Ni$_{12}$P$_{5}$ in P-1, #2, neutral Ni antisite on the P site (Ni$_\text{P}$) (10-fold site), 34-atom host supercell, P-rich regime / PBEsol / E$_{f}$: 3.24 eV
Pb$_{2}$SeTe(11-20) in R3m, #160, 6.5 Å thick layer / PBEsol / E$_{vac}$ − E$_{VBM}$: 4.54 eV
Ca$_{5}$Ga in P4/mmm, #123 / r²SCAN / N(E) within ~0.2 eV of E$_{F}$: 0.825 states/eV per atom
zirconium disulfide (ZrS$_{2}$) in C2/m, #12 / r²SCAN / unit-cell parameter a: 18.90 Å / lattice constant b: 3.714 Å / c-axis lattice parameter: 5.952 Å
Zr$_{2}$ZnGa$_{3}$ in R-3m, #166, neutral interstitial O atom (O$_\text{i}$), simulation box of 24 atoms / r²SCAN / N(E) within ~0.4 eV of E$_{F}$: 0.394 states/eV per atom
ScFe$_{8}$Al$_{3}$ in P3m1, #156, neutral vacancy on the Al sublattice (V$_\text{Al}$) (next to 4 Al and 12 Fe), pure-element reservoirs, 36-atom supercell / PBEsol / E$_{f}$: 3.12 eV
bismuth selenide (Bi$_{2}$Se$_{3}$) in R-3c, #167, (0001) slab, 13.0 Å thick layer / HSEsol / EA: 3.85 eV
MgC2 in P42/mnm, Au substituting for Mg, 1 in 16 / HSE06 / theoretical maximum gap around the Fermi energy: 1.465 eV / theoretical energy separation between the highest filled and lowest empty states: 1.465 eV / total magnetization of the cell: 1 μB / maximum atom-resolved spin moment: 0.398 μB
Ba$_{2}$Ag$_{4}$InSn$_{3}$ in P-4m2, #115, neutral vacancy on the Sn sublattice (V$_\text{Sn}$) (5-fold site), pure-element reservoirs, 30-atom supercell / PBEsol / E$_{f}$: 1.83 eV
Zn$_{4}$Te$_{3}$S in P-43m, #215 / PBEsol / E$_{f}$: -0.46 eV atom⁻¹
ZrAu$_{2}$Al$_{2}$(100) in P4/nmm, #129, 4.1 Å thick layer / r²SCAN / mean nearest-neighbour (NN) spacing: 2.523 Å / separation of the film's two opposite outermost atomic planes: 3.384 Å / min. internuclear distance: 2.442 Å
orthorhombic barium orthosilicate, substitutional Ca impurity at the Ba site (Ca$_\text{Ba}$) (7-fold site), 1 in every 8 substituted / evGW0@r2SCAN / theoretical maximum gap around the Fermi energy: 7.094 eV / theoretical energy separation between the highest filled and lowest empty states: 7.094 eV
Mg$_{2}$PdGa$_{3}$ in P6$_{3}$/mmc, #194 / PBEsol / E$_{f}$: -0.40 eV atom⁻¹
two-layer pseudowollastonite (calcium metasilicate), substitutional Fe impurity at the Si site (Fe$_\text{Si}$) (site 1 of 2), 1 in every 6 substituted / HSE06 / unit-cell parameter a: 11.94 Å / lattice constant b: 6.830 Å / c-axis lattice parameter: 10.60 Å / average distance from the dopant site to its 4 nearest neighbors: 1.764 Å / relative change in volume per atom: 0.705 %
β-cobalt aluminide, substitutional In impurity at the Al site (In$_\text{Al}$), 1 in every 16 substituted / OFR2 (remark: doubtful: it includes the strain energy of another functional's geometry) / substitution energy: 2.13 eV
MgLa$_{2}$(100) in Cmcm, #63, 3.8 Å thick layer / r2SCAN+D4 (remark: doubtful) / N(E) within ~0.2 eV of E$_{F}$: 1.453 states/eV per atom